- tetragonal copper dialuminide (CuAl₂) (I4/mcm), free-standing 3.11 nm thick (110) film, 29 atomic planes thick, aluminum outermost on each side, initially 1.35 Å from the aluminum plane beneath, conduction along [001] at 300 K, decomposed by atomic-sphere weights: DFT (r2SCAN) share of the ballistic conductance (layer 1 from the top, Al) 3.3 %, share of the ballistic conductance (layer 2 from the top, Al) 1.4 %, share of the ballistic conductance (layer 3 from the top, Cu) 7.6 %, share of the ballistic conductance (layer 4 from the top, Al) 1.3 %, share of the ballistic conductance (layer 5 from the top, Al) 3.0 %, share of the ballistic conductance (layer 6 from the top, Al) 1.6 %
- OH-terminated α-cristobalite SiO₂(101) bearing 4.9 single Si–OH groups per square nanometer, O atom (in C8H21HfN2O2; bonded to H and C; accepting 2 H bonds from O, donating an H bond to O) of the adsorbed product of the step O-Hf(NEtMe)3* + glycol → O-Hf(NEtMe)2(OCH2CH2OH)* + HNEtMe (earlier: Hf(NEtMe)4 binds at O-H and loses NEtMe as HNEtMe), adsorbate coverage of 0.61 per nm²: r2SCAN on r2SCAN+rVV10 geometries (remark: the product may have lower forms) Bader charge of O (ground state) -1.23 e, Bader charge of O (with the core hole, counting its charge) -0.85 e, adsorbate's gain of Bader electrons with the core hole (which overstates the charge transfer) 0.14
- orthorhombic BaCd₂ (Imma), r2SCAN-relaxed structure, a < b < c: hybrid DFT (HSE06) ballistic conductance per area (across the (111) plane) 0.267 ×10¹⁵ S/m²
- sapphire (aluminium oxide), Ni interstitial (Niᵢ), lowest-energy structure taken separately for each charge: DD-r2SCAN (remark: not checked against measurements) relaxation volume (charge +2, Fermi level at the valence band top) 11.0 Å³, relaxation volume (charge +2, Fermi level at the conduction band bottom) 27.1 Å³
- dissociative electron attachment to gas-phase VH₄ yielding H⁻ and VH₃: CCSD(T)//ωB97X-D3(BJ) (remark: not checked against measurements) thermochemical threshold energy at 0 K 1.07 eV
- amorphous phase of In-Ga-Zn-O with 4:2:3 cation stoichiometry, In atom (bonded to 6 O at 2.08 to 2.58 Å), pristine, quenched model 3: HSE06 on r2SCAN geometries (remark: such values missed their lab check, which had only other elements; a learned potential made the glass) quadrupole coupling C_Q of ¹¹⁵In -126 MHz
- amorphous In-Zn oxide (In:Zn = 2:1), Zn atom (bonded to 4 O; to 5 O without the defect; 2.76 Å from the defect) at interstitial H (charge +1; as a hydroxyl; nearest metals In at 2.6 Å, In at 2.6 Å, Zn at 2.7 Å, Zn at 2.8 Å and Zn at 3.0 Å): DFT (r2SCAN) (remark: such values missed their lab check; a learned potential made the glass; includes a lasting rearrangement of the glass) quadrupole coupling C_Q of ⁶⁷Zn -9.3 MHz, field-gradient asymmetry η 0.84
- amorphous Ta₂O₅ surface with an OH density of 4.7 nm⁻², reaction O-H* + MoCl5 → O-MoCl4* + HCl at a full inhibitor layer of (dimethylamino)trimethylsilane (bound by SiMe3(NMe2) + H* → SiC3H9* + C2H7N; 3.9 per nm²), less one molecule per cell,, 1.27 nm² periodic slab model: HSE06-D3(BJ)//r2SCAN+rVV10 (remark: not checked against measurements; a product has no bond to the surface, and might desorb; a surface atom is drawn up, over an unknown barrier; one patch of a glass that a learned potential made; the slab has a lower form) reaction energy (from the separated reactants to the separated products) 0.81 eV
- unsupported (110) nanosheet comprising 8 cationic layers of m-ZrO₂ (P21/c), 1 O replaced by 2 F apiece on each surface per 39 Å² cell: r2SCAN+rVV10 (remark: not checked against measurements; the k-mesh can miss a band edge) electron affinity (from the bulk band edge, mean of both faces) 4.17 eV
- second transition state in the aqueous cleavage of the Si-N bond of Si(OPO(OH)2)(OH)2-NHSiH3 (a cluster model of nitride in phosphoric acid) by acid hydrolysis with H3O⁺, 3 further explicit waters, etchant at 1 mol/L, associative path; at this point: H transfer: B3LYP-D4/C-PCM Si-N distance (bond to the leaving group) 1.960 Å, magnitude of the imaginary frequency 628 cm-1
- aqueous cleavage of the Si-O bond of Si(CH3)3-OSi(CH3)2(OSi(CH3)3) by OH⁻, extra explicit waters: 3, etchant: 1 M, mechanism: associative: ωB97M-V/SMD//B3LYP-D4 (remark: this method missed its lab check) electronic energy of the reactant complex relative to the separated reactants -40.7 kJ/mol, electronic energy of the first transition state relative to the separated reactants (Si-O forms) 7.6 kJ/mol, electronic energy of the intermediate relative to the separated reactants (adduct) -1.3 kJ/mol, electronic energy of the second transition state relative to the separated reactants (Si-O breaks) 9.5 kJ/mol, electronic energy of the product complex relative to the separated reactants -56.9 kJ/mol
- gaseous MoCl4(NEtMe), name: tetrachloro(ethylmethylamido)molybdenum: ωB97X-D3(BJ) shortest Mo-Cl distance (center to ligand) 2.252 Å, longest Mo-Cl distance (center to ligand) 2.332 Å, Mo-N distance 1.824 Å, smallest Cl-Mo-Cl angle 87 degrees, largest Cl-Mo-Cl angle 170 degrees, smallest Cl-Mo-N angle 94 degrees
- InGaZnO₄ (amorphous, low density, 5.53 g/cm³), O atom (of a hydroxyl; neighbours Ga at 2.12 Å (which has 5 O), In at 2.23 Å (6 O), In at 2.27 Å (5 O); H at 0.964 Å; 0.96 Å from the defect) at interstitial H (charge +1; as a hydroxyl; nearest metals In at 2.6 Å, Ga at 2.6 Å, In at 3.0 Å, Ga at 3.0 Å and Zn at 3.5 Å): r2SCAN with a full core hole (remark: such values missed their lab check; a learned potential made the glass; includes a lasting rearrangement of the glass) shift of the onset of the O K-edge absorption (relative to the same atom without the defect) 1.70 eV, shift of the centroid of the O K-edge absorption (relative to the same atom without the defect) 0.68 eV
- β-gallia, substitutional Cu on the Ga site (Cu_Ga), 6-fold O-coordinated Ga site, mean distance 2.00 Å, total magnetic moment 2 μB for q = 0 and 1 μB for q = -1: DD-r2SCAN (remark: such values missed their lab check) emission width at 0 K (electron capture at charge 0) 0.59 eV
- pair of neutral Li and B atoms in vacuum, lowest electronic state found, classical scattering, repulsive part of the potential, vs. center-of-mass energy: scalar-relativistic r2SCAN (remark: not checked against measurements) momentum-transfer cross section (at 100 eV) 0.726 Å², momentum-transfer cross section (at 300 eV) 0.301 Å², momentum-transfer cross section (at 1000 eV) 0.0864 Å², momentum-transfer cross section (at 3000 eV) 0.0208 Å²
- MoO₂Cl₂/Si(111):Cl, with each top-layer Si bonded to a single Cl, molecular adsorption, coverage 0.87 nm⁻²: RPBE-D3//r2SCAN+rVV10 (remark: not checked against measurements) adsorption energy (negative if bound) -0.31 eV